Calculated properties

1. isolated neutral Mn–Sb atom pair, lowest state found, φ defined by V(r) = (Z_1Z_2e²/4πε_0r)φ(r): scalar-relativistic r2SCAN (remark: not checked against measurements) Coulomb screening function at an internuclear distance of 0.7 Å 0.0239, Coulomb screening function at an internuclear distance of 0.8 Å 0.0169, Coulomb screening function at an internuclear distance of 0.9 Å 0.0123, Coulomb screening function at an internuclear distance of 1 Å 0.00896, Coulomb screening function at an internuclear distance of 1.1 Å 0.00646, Coulomb screening function at an internuclear distance of 1.2 Å 0.00458
2. isolated neutral K–Au atom pair, lowest state found, φ defined by V(r) = (Z_1Z_2e²/4πε_0r)φ(r): scalar-relativistic r2SCAN (remark: not checked against measurements) Coulomb screening function at an internuclear distance of 0.7 Å 0.0219, Coulomb screening function at an internuclear distance of 0.8 Å 0.0149, Coulomb screening function at an internuclear distance of 0.9 Å 0.0102, Coulomb screening function at an internuclear distance of 1 Å 0.00715, Coulomb screening function at an internuclear distance of 1.1 Å 0.00506, Coulomb screening function at an internuclear distance of 1.2 Å 0.00359
3. isolated neutral Zn–Hf atom pair, lowest state found, φ defined by V(r) = (Z_1Z_2e²/4πε_0r)φ(r): scalar-relativistic r2SCAN (remark: not checked against measurements; lacks spin-orbit coupling, which matters here) Coulomb screening function at an internuclear distance of 1 Å 0.00500, Coulomb screening function at an internuclear distance of 1.1 Å 0.00346, Coulomb screening function at an internuclear distance of 1.2 Å 0.00240, Coulomb screening function at an internuclear distance of 1.3 Å 0.00168, Coulomb screening function at an internuclear distance of 1.4 Å 0.00119, Coulomb screening function at an internuclear distance of 1.5 Å 0.000845
4. an isolated pair of neutral Re and Au atoms, lowest electronic state found, the interaction energy over the bare nuclei's repulsion: scalar-relativistic r2SCAN (remark: not checked against measurements) Coulomb screening function at an internuclear distance of 1 Å 0.00373
5. isolated neutral Li–Pt atom pair, lowest state found, φ defined by V(r) = (Z_1Z_2e²/4πε_0r)φ(r): scalar-relativistic r2SCAN (remark: not checked against measurements) Coulomb screening function at an internuclear distance of 0.125 Å 0.358, Coulomb screening function at an internuclear distance of 0.15 Å 0.305, Coulomb screening function at an internuclear distance of 0.2 Å 0.225, Coulomb screening function at an internuclear distance of 0.25 Å 0.172, Coulomb screening function at an internuclear distance of 0.3 Å 0.135, Coulomb screening function at an internuclear distance of 0.35 Å 0.108
6. isolated neutral Ne–Ru atom pair, lowest state found, φ defined by V(r) = (Z_1Z_2e²/4πε_0r)φ(r): scalar-relativistic r2SCAN (remark: not checked against measurements) Coulomb screening function at an internuclear distance of 1.8 Å 0.000731, Coulomb screening function at an internuclear distance of 2 Å 0.000367, Coulomb screening function at an internuclear distance of 2.2 Å 0.000191, Coulomb screening function at an internuclear distance of 2.4 Å 0.000102, Coulomb screening function at an internuclear distance of 2.6 Å 5.42e-05, Coulomb screening function at an internuclear distance of 2.8 Å 2.74e-05
7. isolated neutral Ru–Ir atom pair, lowest state found, φ defined by V(r) = (Z_1Z_2e²/4πε_0r)φ(r): scalar-relativistic r2SCAN (remark: not checked against measurements; lacks spin-orbit coupling, which matters here) Coulomb screening function at an internuclear distance of 1.1 Å 0.00324, Coulomb screening function at an internuclear distance of 1.2 Å 0.00210, Coulomb screening function at an internuclear distance of 1.3 Å 0.00132, Coulomb screening function at an internuclear distance of 1.4 Å 0.000798, Coulomb screening function at an internuclear distance of 1.5 Å 0.000449, Coulomb screening function at an internuclear distance of 1.6 Å 0.000221
8. an isolated pair of neutral Ge and Cs atoms, lowest electronic state found, the interaction energy over the bare nuclei's repulsion: scalar-relativistic r2SCAN (remark: not checked against measurements) Coulomb screening function at an internuclear distance of 0.7 Å 0.0233, Coulomb screening function at an internuclear distance of 0.8 Å 0.0162, Coulomb screening function at an internuclear distance of 0.9 Å 0.0113, Coulomb screening function at an internuclear distance of 1 Å 0.00804, Coulomb screening function at an internuclear distance of 1.1 Å 0.00589, Coulomb screening function at an internuclear distance of 1.2 Å 0.00439